First-principles data

[LDA (VWN)] ordered K0.5Na0.5Ta0.5Nb0.5O3 (Pmmm, orthorhombic) (remark: doubtful: it includes the strain energy of another functional's geometry): E_mix (ref. K2TaNbO6 and Na2TaNbO6, both P4/mmm) = 0.679 meV/atom